DFT results

Compound; Space group; Method; Mixing energy relative to In6PAs5 and Al6PAs5 in the R3 structure [meV per atom]
Al5InPAs5; R3; GFN1-xTB (tight binding); -141.6
Al2In4PAs5; No. 1; DFT-HSE06; 7.194